{"compound": "BaSrMgMoO6", "space_group": "F-43m", "method": "EV93", "m_e* [m_e]": 1.19}